* NbNi8 in I4/mmm: r²SCAN largest local moment 0.44 μ_B, saturation magnetization 0.29 T, abs((N_↑ − N_↓)/(N_↑ + N_↓)) at E_F 68 %, energy of the lowest non-ferromagnetic order relative to the ferromagnetic state 11 meV per magnetic atom
* NdPb4Sb4 in P3m1: r2SCAN+rVV10 density 8.22 g/cm^3, E_hull (compound itself excluded from the hull) 47 meV/atom, electronic DOS g(E_F) 0.34 per eV per atom
* B4NpRe in Cmmm, treated as non-magnetic: r²SCAN enthalpy of formation -0.41 eV atom⁻¹
* Cu5LuS4 in P2/m: HSE06 net spin moment 0.00 μ_B/atom
* GeO2SeSr in Cm: r2SCAN+rVV10 net spin moment 0.00 μ_B/atom
* LaPtSn in P63/mmc: LDA enthalpy of formation -0.99 eV atom⁻¹
* Sc6ReO12 in R-3: r²SCAN enthalpy of formation -3.40 eV atom⁻¹
* Pt2ScSn in P63/mmc: r²SCAN net spin moment 0.00 μ_B/atom
* Be3Ni in P63/mmc: r²SCAN density 4.26 g/cm^3, E_hull (compound itself excluded from the hull) 18 meV/atom, cohesive energy of the solid 4.29 eV atom⁻¹, electronic DOS g(E_F) 0.29 per eV per atom
* As4KNa3Pt2 in Amm2: r²SCAN enthalpy of formation -0.56 eV atom⁻¹
* CCdFO3Rb in P-6m2: r²SCAN net spin moment 0.00 μ_B/atom
* MnSn4Te5 in Pmn21: r²SCAN net spin moment 0.00 μ_B/atom